LiO3Br (R3m)
functional: PBE
remark: doubtful: it includes the strain energy of another functional's geometry
E_form: -0.47 eV per atom
observed: LiO3Br (phase not stated): formation enthalpy -356.4 kJ/mol (single crystal, 298 K)

C2SiTi (P-4m2, no. 115), (110) in-plane biaxial strain of -1%
functional: PBEsol
V/N: 11.5 Å³ per atom